Simulation summary

We ran DFT (PBEsol) on A7 antimony(0001) surface (thickness t = 11.0 Å) (remark: doubtful: the k-mesh, or the interpolation on it, may be too coarse) and found that its density of states within about 0.2 eV of the Fermi level is 0.075 states/eV per atom.
We ran DFT (PBE) on a neutral silicon vacancy (site 2 of 4) in orthorhombic TiNbSi4 in Amm2 (calculated in a cell of 30 atoms) and found that its mean outward shift of the defect site's first shell of neighbours is -0.062 Å and its largest shift of a host atom is 0.275 Å.
We ran rigid-ion Morse (force field) on monoclinic zinc metagermanate in C2/m and found that its highest zone-centre vibration of the computed cell is 884.0 cm⁻¹.
When monoclinic Zn2Al5 in C2/m is calculated with DFT (PBE), the lattice constant a is 9.449 Å, the lattice constant b is 2.881 Å, the lattice constant c is 8.370 Å and the β of the conventional cell is 95.72 °.
When monoclinic RbAgHfTe3(010) surface in P2_1/m (thickness t = 6.2 Å) is calculated with DFT (PBEsol), the work function is 4.30 eV.
When a neutral hafnium vacancy in orthorhombic HfTi3CN in Amm2 (calculated in a cell of 24 atoms) is calculated with DFT (PBEsol), the mean outward shift of the defect site's first shell of neighbours is 0.042 Å and the largest shift of a host atom is 0.102 Å.
We ran r2SCAN+D4 on monoclinic ordered BiBr0.5I2.5 in Cm (remark: doubtful: it includes the strain energy of another functional's geometry) and found that its energy of formation is -0.82 eV/atom.
We ran DFT-LDA on the (001) surface of alpha-ZrSi in Pnma (5.3 Å film) (remark: doubtful: it includes the strain energy of another functional's geometry) and found that its surface energy is 2.59 J/m2.